DFT results

We ran DFT-r2SCAN on Y4ZrRh3 [I4/mcm] and found that its resistivity times mean free path along worst axis is 26.8 ×10⁻¹⁶ Ω m² and its spin polarisation of current is 9 %.

When CaLa4Co2 [P-1] is calculated with DFT-r2SCAN, the resistivity times mean free path along worst axis is 62.9 ×10⁻¹⁶ Ω m².

We ran DFT-r2SCAN on Co3Zn4 [I4/mmm] and found that its resistivity times mean free path along worst axis is 15.9 ×10⁻¹⁶ Ω m² and its spin polarisation of current is 72 %.

We ran DFT-r2SCAN on YAu2Ge [Cmcm] and found that its resistivity times mean free path along worst axis is 31.1 ×10⁻¹⁶ Ω m².

We ran DFT-r2SCAN on Ni2VGa [P4/mmm] and found that its resistivity times mean free path along worst axis is 13.2 ×10⁻¹⁶ Ω m² and its spin polarisation of current is 47 %.

When NiIr5Zn6 [Cmmm] is calculated with DFT-r2SCAN, the resistivity times mean free path along worst axis is 10.4 ×10⁻¹⁶ Ω m².

When YRh3Si2 [P6/mmm] is calculated with DFT-r2SCAN, the resistivity times mean free path along worst axis is 38.6 ×10⁻¹⁶ Ω m².

We ran DFT-r2SCAN on PdIn8Sn2 [C2/m] and found that its resistivity times mean free path along worst axis is 20.4 ×10⁻¹⁶ Ω m².

When MgIn12Ga7 [R-3] is calculated with DFT-r2SCAN, the resistivity times mean free path along worst axis is 15.3 ×10⁻¹⁶ Ω m².

We ran DFT-r2SCAN on HfNi5B2 [Immm] and found that its resistivity times mean free path along worst axis is 20.8 ×10⁻¹⁶ Ω m².

When La4Ni2Au [Cc] is calculated with DFT-r2SCAN, the resistivity times mean free path along worst axis is 36.0 ×10⁻¹⁶ Ω m².

When Cr2MnFeAl2 [P4mm] is calculated with DFT-r2SCAN, the resistivity times mean free path along worst axis is 100 ×10⁻¹⁶ Ω m².

We ran DFT-r2SCAN on SrNiZn2 [R-3m] and found that its resistivity times mean free path along worst axis is 36.4 ×10⁻¹⁶ Ω m².

When YNiP2 [P4/nmm] is calculated with DFT-r2SCAN, the resistivity times mean free path along worst axis is 39.0 ×10⁻¹⁶ Ω m².

We ran DFT-r2SCAN on LaCoPd2Ga4 [R-3m] and found that its resistivity times mean free path along worst axis is 34.8 ×10⁻¹⁶ Ω m².

We ran DFT-r2SCAN on NbRh5Ge [P4/mmm] and found that its resistivity times mean free path along worst axis is 12.6 ×10⁻¹⁶ Ω m².